| crystal | system | method | remark | result |
|---|---|---|---|---|
| freestanding (011)-oriented ZrO2 thin film 8 cation layers thick, cut from the ferroelectric orthorhombic Pca2_1 phase | polar c axis, 1×2 supercell, 3 OH⁻ adsorbed on the positive surface and as many H⁺ on the negative surface per 76 Å² cell | r2SCAN+rVV10 | not checked against measurements; it may have no barrier to the lower form; only metastable | Δd_1,2/d_bulk (cation layers counted from the positive-polarization face) -14.7 %; Δd_2,3/d_bulk (cation layers counted from the positive-polarization face) 6.3 %; Δd_3,4/d_bulk (cation layers counted from the positive-polarization face) -3.6 %; Δd_4,5/d_bulk (cation layers counted from the positive-polarization face) -1.4 %; Δd_5,6/d_bulk (cation layers counted from the positive-polarization face) -1.1 %; Δd_6,7/d_bulk (cation layers counted from the positive-polarization face) 2.2 % |
| a free-standing (111) film of 5 cation layers cut from rhombohedral (R3) HfO2 | indexed on a 5.1 × 5.1 × 5.1 Å cell, at +1.5% biaxial strain, bare, faces named by its polarization as cut | r2SCAN+rVV10 | this method missed its lab check; the film left that phase as it relaxed, and what it became depends on the search | Δd_1,2/d_bulk (cation layers counted from the positive-polarization face) -1.6 %; Δd_2,3/d_bulk (cation layers counted from the positive-polarization face) -1.2 %; Δd_3,4/d_bulk (cation layers counted from the positive-polarization face) -1.2 %; Δd_4,5/d_bulk (cation layers counted from the positive-polarization face) -1.6 % |
| freestanding (011)-oriented Hf0.5Zr0.5O2 thin film 8 cation layers thick, cut from the ferroelectric orthorhombic Pca2_1 phase | polar c axis, alternating Hf/Zr planes, F⁻ and H⁺ added to the positive and negative faces respectively, 1 of each per 37 Å² surface cell | r2SCAN+rVV10 | not checked against measurements | Δd_1,2/d_bulk (cation layers counted from the positive-polarization face) -21.5 %; Δd_2,3/d_bulk (cation layers counted from the positive-polarization face) 10.1 %; Δd_3,4/d_bulk (cation layers counted from the positive-polarization face) -3.1 %; Δd_4,5/d_bulk (cation layers counted from the positive-polarization face) 2.5 %; Δd_5,6/d_bulk (cation layers counted from the positive-polarization face) -2.3 %; Δd_6,7/d_bulk (cation layers counted from the positive-polarization face) 4.6 % |